Crystal  Space group  Method  Remark  ΔHf [eV per atom]
LiGaS2  P3m1  PET-MAD-S 1.6 (machine-learned potential)  -  -1.1
rhombohedral SnHfMg₂O₆  R3, No. 146  PBEsol  -  -2.8
trigonal TiZrHfN₃  P3m1, No. 156  r2SCAN  -  -1.9
monoclinic HfY₂GeO₇  Cm, No. 8  MACE-MPA-0 (machine-learned potential)  -  -3.2
Nb2SnWS4Se4  Pmm2  r2SCAN  doubtful: it includes the strain energy of another functional's geometry  -0.6
monoclinic SnSi₂S₆  C2, No. 5  PBEsol  -  -0.5
orthorhombic InAlScYN₄  Pmm2, No. 25  SCAN  doubtful: it includes the strain energy of another functional's geometry  -1.2
rhombohedral PdCo₃Si₄  R3, No. 146  PBE  -  -0.4
In3GaP3As  Cm  PBE  -  -0.3
rhombohedral GeSb₂SeTe₃  R3m, No. 160  rev-vdW-DF2  -  -0.1
K2BrI  P4/mmm  PBE  -  -1.6
monoclinic ordered SnPtS₁.₅Se₁.₅Te  Pm, No. 6  PBEsol  -  -0.4